Benchmark for zinc-blende BeTe

Thermal expansion at 300 K. Calculations give 6.991 10⁻⁶/K with PET-OMAD-S (machine-learned potential), 6.8 10⁻⁶/K with fully quasi-harmonic phonons in HSE06+D3 (with r2SCAN's k-mesh correction), 8.4 10⁻⁶/K with DFT (r2SCAN), 7.332 10⁻⁶/K with DFT (PBEsol), 7.961 10⁻⁶/K with DFT (PBE), 8 10⁻⁶/K with r2SCAN+rVV10, quasi-harmonic to first order, 8.2 10⁻⁶/K with r2SCAN+rVV10, 8.4 10⁻⁶/K with r2SCAN, quasi-harmonic to first order, 6.6 10⁻⁶/K with first-order quasi-harmonic phonons in HSE06+D3 (with r2SCAN's k-mesh correction) and 6.968 10⁻⁶/K with DFT-LDA. In the lab it is 7.66 10⁻⁶/K (zinc blende, 300 K).

Lattice constant a. Calculations give 5.623 Å with r2SCAN+D3, 5.651 Å with optB86b-vdW, 5.707 Å with revPBE, 5.623 Å with MS2, 5.656 Å with r2SCAN-L, 5.663 Å with DFT (r2SCAN), 5.668 Å with optB88-vdW, 5.556 Å with DFT-LDA, 5.63 Å with hybrid DFT (HSE06), 5.639 Å with OFR2, 5.665 Å with DFT (PBE), 5.634 Å with PBE0, 5.636 Å with r2SCAN+D4 and 5.688 Å with BEEF-vdW. Measurements give 5.626 Å (sphalerite, 298 K) and 5.622 Å.

Direct gap. Calculations give 4.65 eV with GW (G₀W₀@LDA), 5.15 eV with PBE0, 4.17 eV with mBJ, 4.48 eV with hybrid DFT (HSE06), 3.99 eV with rSCAN, 5.07 eV with G₀W₀@r2SCAN, 5.03 eV with mTASK, 5.07 eV with GW (G₀W₀@r2SCAN), 4.68 eV with GW (G₀W₀@PBE), 4.04 eV with DFT (r2SCAN), 5.39 eV with r2SCAN0, on the r2SCAN structure, 3.59 eV with DFT (PBEsol), 3.63 eV with DFT (PBE) and 4.60 eV with GW (G₀W₀@PBEsol). Experiment gives 4.1 eV (smallest direct gap, 298 K) and 4.2 eV (smallest direct gap).